First-principles data

According to r2SCAN+rVV10, the reaction Mo(cht)(CO)3 → Mo(cht)(CO)2* + CO (Mo(cht)(CO)3 = tricarbonyl(cycloheptatriene)molybdenum) on methylated amorphous SiO2 with 2.8 Si-CH3/nm² and 1.4 OH/nm² (model of SiOCH) (lateral cell area: 1.45 nm²) (remark: one patch of a glass that a learned potential made; the slab may have a lower form) has a d_TS(Mo–O) of the bond formed in the reaction of 2.41 Å, a Mo–C separation at the saddle point for the bond that breaks of 2.71 Å and a lower bound on the imaginary frequency of the transition state of 82 1/cm.